First-principles data

AgScTe2 (space group P-4m2) by DFT-HSE06 => calculated band gap 2.03 eV
body-centered cubic palladium by DFT-HSE06 => calculated band gap 0.00 eV; vs expt.: Pd (Fm-3m): band gap = 0 eV (a metal, no gap)
RbThBS4 (space group P2_1/m) by DFT-HSE06 => calculated band gap 3.19 eV
NaCuThS3 (space group Cmcm) by DFT-r2SCAN => calculated band gap 2.19 eV
Sr3H5Br (space group Cmcm) by DFT-HSE06 => calculated band gap 3.37 eV
C13H12N4O (space group P-1) by DFT-HSE06 => calculated band gap 3.60 eV
YAg6Al4 (space group P-6m2) by DFT-r2SCAN => calculated band gap 0.00 eV
FrCeZnSe3 (space group Cmcm) by DFT-HSE06 => calculated band gap 3.05 eV
Bi4Te5S (space group Cm) by DFT-HSE06 => calculated band gap 0.85 eV
K4VBr6 (space group R-3c) by DFT-HSE06 => calculated band gap 4.21 eV
RuRh2Zn (space group P4/mmm) by DFT-r2SCAN => calculated band gap 0.00 eV
FeAlF6 (space group P-31c) by DFT-HSE06 => calculated band gap 5.55 eV
FePt12In3 (space group P4/mmm) by DFT-r2SCAN => calculated band gap 0.00 eV
PuVCl6 (space group C2/m) by DFT-HSE06 => calculated band gap 1.73 eV
Na2UNp2S6 (space group C2/m) by DFT-HSE06 => calculated band gap 1.52 eV
rhombohedral lanthanum orthoferrite by DFT-HSE06 => calculated band gap 3.73 eV